DFT results

Task: estimate the r2SCAN ΔSCF on r2SCAN+rVV10 geometries result for an F atom (bonded to Si, and to Ta of the surface; one of 3 alike) of intact adsorbed SiF4 on bare cubic TaN(100), distorted (coverage 0.65 per nm²) (remark: not checked against measurements; the thin slab distorts; the surface is metastable, as it has a lower form; partly dissociated, with a bond stretched by over 18%; the slab is probably too thin, so it may be 0.4 eV off).
Answer: F 1s binding energy shift relative to F bonded to Si in gas-phase SiF4 (work function of the adsorbate-free surface added) -5.41 eV, F 1s BE shift, initial-state part (adsorbate-free surface WF added, reference: F bonded to Si in gas-phase SiF4) -1.64 eV and electronic relaxation part of the work-function-corrected fluorine 1s XPS shift vs. F attached to Si in SiF4 vapour (Φ of the adsorbate-free surface added) -3.77 eV

Q: What does HSE06 ΔSCF on r2SCAN+rVV10 geometries give for an F atom (bonded to W; F-W 1.83 Å; one of 4 alike) of intact adsorbed WF6 on fluorinated monoclinic HfO2(-111), with 18.3 F per nm² (coverage 0.76 per nm²) (remark: not checked against measurements; the surface is metastable, as it has a lower form; a bond of the surface opens)?
A: The F 1s XPS chemical shift referenced to the F atom bonded to W in the free WF6 molecule is -0.10 eV.